ordered CsLi2As0.5Sb0.5 [#25], substitutional Pb on the Li site (next to 1 As, 3 Li and 2 Sb), 1 in 16 by SOGGA (remark: doubtful) => total magnetic moment per cell 0.242 μ_B, maximum atom-resolved spin moment 0.028 μ_B
K2NiF6 [Fm-3m], neutral F vacancy, 36-atom cell by r2SCAN+rVV10 => total magnetic moment per cell 1 μ_B, maximum atom-resolved spin moment 0.799 μ_B
fergusonite lutetium tantalate [#15], substitutional Co on the Ta site, 1 in 4 by AK13 => total magnetic moment per cell 2 μ_B, maximum atom-resolved spin moment 1.065 μ_B
SrMg2WN4 [Pmn21], neutral Mg vacancy, 32-atom cell by DFT (PBEsol) => total magnetic moment per cell 2 μ_B, maximum atom-resolved spin moment 0.204 μ_B
potassium niobate (KNbO3) [#227], substitutional Zr on the Nb site, 1 in 8 by DFT (PBEsol) => total magnetic moment per cell 0.963 μ_B, maximum atom-resolved spin moment 0.055 μ_B
chalcopyrite copper aluminum diselenide [#122], substitutional Ta on the Cu site, 1 in 8 by r2SCAN+D3(BJ) => total magnetic moment per cell 3.926 μ_B, maximum atom-resolved spin moment 1.778 μ_B
Na3BS3 [C2/c], As substituting for S (site 2 of 2), 1 in 12 by DFT (PBEsol) => total magnetic moment per cell 1 μ_B, maximum atom-resolved spin moment 0.226 μ_B
ilmenite-type CuVO3 [#148], substitutional Ta on the Cu site, 1 in 8 by DFT (PBEsol) (remark: doubtful: the cell isn't fully relaxed) => total magnetic moment per cell 4 μ_B, maximum atom-resolved spin moment 0.678 μ_B
pyrochlore Sc2Mn2O7, substitutional Y on the Sc site, 1 in 8 by r2SCAN meta-GGA => total magnetic moment per cell 24 μ_B, maximum atom-resolved spin moment 2.676 μ_B
layered perovskite K2SrTa2O7, substitutional F on the O site (site 1 of 3), 1 in 14 by DFT-LDA (remark: doubtful) => total magnetic moment per cell 0.065 μ_B, maximum atom-resolved spin moment 0.012 μ_B
SrCaCuGe2Si [#69], substitutional Ti on the Ca site, 1 in 4 by r2SCAN meta-GGA (remark: doubtful: two programs disagree under PBEsol) => total magnetic moment per cell 1.853 μ_B, maximum atom-resolved spin moment 1.589 μ_B
Ge3N4 [P31c], Mn substituting for Ge (site 2 of 2), 1 in 12 by r2SCAN meta-GGA => total magnetic moment per cell 3 μ_B, maximum atom-resolved spin moment 2.495 μ_B